{"compound": "I loss from MoI4* to give MoI3* and I* on the Si-terminated (110) facet of Mo3Si already carrying 14.8 H adatoms per nm²", "system": "simulation cell of 1.35 nm² in the surface plane", "method": "optB88-vdW//rev-vdW-DF2", "remark": "the same calculation in rev-vdW-DF2 missed its lab check on clean surfaces' barriers; the layer rearranges into a higher form than its reference, and a lower one may exist", "apparent activation energy relative to the gas-phase reactant [eV]": -2.47, "ΔΔE_TS (covered − clean, each vs. gas phase) [eV]": 1.20}
{"compound": "dissociation of adsorbed NH3 into adsorbed NH2 and H on PF3-precovered Rh(111) (3.0 PF3 per nm²)", "system": "simulation cell of 1.01 nm² in the surface plane", "method": "r²SCAN+rVV10//rev-vdW-DF2", "remark": "the same calculation in rev-vdW-DF2 missed its lab check on clean surfaces' barriers; any barrier to entering the layer is left out; the slab's lower magnetic state isn't used", "apparent activation energy relative to the gas-phase reactant [eV]": 0.04}